formula & symmetry & theory & result & measured \\
\hline
triclinic FeAsO$_4$ & P$\bar{1}$ & r²SCAN+U & 3d orbital population per Fe atom (occupied states) 5.6; band center ε_3d − E$_{VBM}$ of occupied Fe states -5.26 eV; 4s orbital population per As atom (occupied states) 0.5; band center ε_4s − E$_{VBM}$ of occupied As states -8.63 eV; 4p orbital population per As atom (occupied states) 1.1; band center ε_4p − E$_{VBM}$ of occupied As states -4.64 eV & - \\
rhombohedral LiAgMn$_2$Cl$_6$ & R3 & r²SCAN+U shifted to the HSE06 gap & ordinary-ray index of refraction at a wavelength of 589 nm 1.87; index of refraction along c at a wavelength of 589 nm 1.86 & - \\
tetragonal CaCu$_2$Si$_2$ & I4/mmm & DFT-r2SCAN & B$_0$ 101 GPa & bulk modulus = 93 GPa \\
Cs2NaAlBi2 & Ibam & r²SCAN+rVV10 shifted to the HSE06 gap & index of refraction for a-polarized light (589 nm) 3.61; n$_b$(589 nm) 3.39; index of refraction along c at a wavelength of 589 nm 3.82 & - \\